{"formula": "trigonal Th2NSbO", "sg": "P3m1", "xc": "SevenNet-0 (machine-learned potential)", "bulk modulus [GPa]": 106}
{"formula": "orthorhombic Ga3AlPAs3", "sg": "Pmm2", "xc": "r2SCAN50", "theoretical smallest direct gap [eV]": 4.036}